When Tl3SbO7 (Cmcm) is calculated with r²SCAN, the Tl 6s PDOS per atom integrated over occupied states is 0.8, the occupied Tl 6s band centre relative to EF is -5.29 eV, the Tl 6p PDOS per atom integrated over occupied states is 0.7, the occupied Tl 6p band centre relative to EF is -2.99 eV, the Sb 5s PDOS per atom integrated over occupied states is 0.7 and the occupied Sb 5s band centre relative to EF is -7.97 eV.
We ran r²SCAN on SnAu2La (#225) and found that its La 5d PDOS per atom integrated over occupied states is 2.3, its occupied La 5d band centre relative to EF is -3.11 eV, its La 4f PDOS per atom integrated over occupied states is 0.2, its occupied La 4f band centre relative to EF is -2.51 eV, its Au 5d PDOS per atom integrated over occupied states is 9.6 and its occupied Au 5d band centre relative to EF is -4.62 eV.
We ran r²SCAN on Zn2YGdAs2O2 (#99) and found that its Zn 3d PDOS per atom integrated over occupied states is 10, its occupied Zn 3d band center relative to the valence band maximum is -7.52 eV, its As 4s PDOS per atom integrated over occupied states is 1.7, its occupied As 4s band center relative to the valence band maximum is -10.86 eV, its As 4p PDOS per atom integrated over occupied states is 4.5 and its occupied As 4p band center relative to the valence band maximum is -2.72 eV.
We ran r²SCAN on PdNi4CeH7 (#216) and found that its Pd 4d PDOS per atom integrated over occupied states is 9.2, its occupied Pd 4d band centre relative to EF is -3.73 eV, its H 1s PDOS per atom integrated over occupied states is 1.2 and its occupied H 1s band centre relative to EF is -7.16 eV.
We ran r²SCAN on Rh4La2Ge3Sb (#115) and found that its Ge 4s PDOS per atom integrated over occupied states is 1.4, its occupied Ge 4s band centre relative to EF is -9.11 eV, its Ge 4p PDOS per atom integrated over occupied states is 2.7, its occupied Ge 4p band centre relative to EF is -3.42 eV, its Sb 5s PDOS per atom integrated over occupied states is 1.4 and its occupied Sb 5s band centre relative to EF is -10.35 eV.
We ran r2SCAN+rVV10 on Sn2PuRbF8 (#10) and found that its Rb 4p PDOS per atom integrated over occupied states is 6.0, its occupied Rb 4p band center relative to the valence band maximum is -10.86 eV, its Pu 6d PDOS per atom integrated over occupied states is 1.0, its occupied Pu 6d band center relative to the valence band maximum is -6.46 eV, its Pu 5f PDOS per atom integrated over occupied states is 5.2 and its occupied Pu 5f band center relative to the valence band maximum is -0.40 eV.
We ran r2SCAN+U on FeLi6O4 (#137) and found that its Fe 3d PDOS per atom integrated over occupied states is 6.2, its occupied Fe 3d band center relative to the valence band maximum is -3.74 eV, its O 2p PDOS per atom integrated over occupied states is 5.4 and its occupied O 2p band center relative to the valence band maximum is -3.79 eV.
When Pt4FeMo (#12) is calculated with r²SCAN, the Mo 4d PDOS per atom integrated over occupied states is 5.2, the occupied Mo 4d band centre relative to EF is -3.13 eV, the Fe 3d PDOS per atom integrated over occupied states is 6.4, the occupied Fe 3d band centre relative to EF is -3.61 eV, the Pt 5d PDOS per atom integrated over occupied states is 8.9 and the occupied Pt 5d band centre relative to EF is -3.78 eV.